| Compound | Space group | Theory | B_0 [GPa] |
|---|---|---|---|
| half-Heusler MgNiSb | F-43m | DFT (PBEsol) | 93 |